Within r²SCAN, B substituting for Hf (BHf) in monoclinic HfO₂ (space group P2₁/c) (charge +3, B relaxed off the site, like an interstitial beside a vacancy) is found to have a 4th shortest B···O contact distance among O atoms adjacent to B or to its initial position of 2.08 Å, a stretching constant k(B–O) for the 4th nearest O among atoms neighboring B or its starting site of -2.8 eV/Å², a 5th shortest B···O contact distance among O atoms adjacent to B or to its initial position of 2.76 Å, a stretching constant k(B–O) for the 5th nearest O among atoms neighboring B or its starting site of 0.2 eV/Å², a 6th shortest B···O contact distance among O atoms adjacent to B or to its initial position of 2.91 Å and a stretching constant k(B–O) for the 6th nearest O among atoms neighboring B or its starting site of -0.1 eV/Å².